Simulation summary

We ran r2SCAN+rVV10 on a (010)-oriented surface of CuI3TeZn2 (Pmm2) and found that its semilocal ionization energy is 5.56 eV and its electron affinity χ from a semilocal functional is 4.39 eV.